Compound, Symmetry, Theory, Result
SrCu2GaSe4, I-42m, r²SCAN, mean Bader basin volume (Sr) 18.9 Å³; mean Bader basin volume (Cu) 16.2 Å³; mean Bader basin volume (Ga) 13.5 Å³; mean Bader basin volume (Se) 29.4 Å³
Al9CrO12(BO3)2, "P1, no. 1", r2SCAN+U, other spins edge below the valence band top 1.24 eV; other spins edge above the conduction band bottom 0.41 eV